DFT results

crystal & system & functional & remark & result \\
\hline
a single Rh adatom at an A step (with a square microfacet) of Al(111) & - & r²SCAN+rVV10 & the adatom is metastable, as it's lower once it enters or rearranges the surface & adsorption energy difference between the foot of the step and the terrace (step minus terrace, negative if the step is favored) -1.270 eV \\
reaction ZrBr* + H* → Zr* + HBr* on Si-terminated ZrSi2(021) (axes c < a < b) & - & harmonic transition-state theory on optB88-vdW//rev-vdW-DF2 & the same calculation in rev-vdW-DF2 missed its lab check on barriers; the path's real top is probably higher; probably too high; only an estimate, as no saddle converged & log10 of the forward rate constant in s⁻¹ at 200 °C, per site at unit coverages -14.9; log10 of the forward rate constant in s⁻¹ at 300 °C, per site at unit coverages -9.8; log10 of the forward rate constant in s⁻¹ at 400 °C, per site at unit coverages -6.3 \\
SiMe3(NMe2) adsorbed on bare α-Al2O3(1-102) & coverage 0.82 per nm², intact & RPBE-D3//r²SCAN+rVV10 & not checked against measurements & adsorption energy (negative if bound) -1.61 eV \\
monoclinic HfO$_{2}$ & indium incorporated on the hafnium sublattice complexed with tantalum incorporated on the hafnium sublattice, charge +1, spin 1/2, about C1 symmetry, nucleus: Hf with 7 O at 2.03 to 2.20 Å, 2.14 Å from the atom with the most spin & DD-PBE0 on HSE06 geometries & the isotropic part lacks core polarization & isotropic hyperfine coupling constant of ¹⁷⁷Hf -18.4 MHz; dipolar ¹⁷⁷Hf hyperfine coupling constant T (A∥ = a$_{iso}$ + 2T) -0.74 MHz \\